transition-state theory on r²SCAN+rVV10 (no better than guessing on published processes) gives the initial uptake of MoO2Cl2 after the inhibitor butylphosphonic acid (100 Pa; a layer with a one-molecule gap in each cell wherever it stays) on bare Mo(110) versus amorphous HfO2 with 6.7 OH per nm² (precursor at 10 Pa) (remark: this method missed its lab check on sticking probabilities; first steps on ideal surfaces, not a film's selectivity; one patch of a glass that a learned potential made; the limits are for a further step that takes 1 s or no time; this approach missed its lab check on selectivity; uptake on HfO2 is rough) a lower limit of log10 r_uptake(Mo(110)) − log10 r_uptake(HfO2) at 250 °C of -7.9 and an upper limit of the common logarithm of the uptake rate on Mo(110) divided by that on HfO2, 250 °C of -5.2.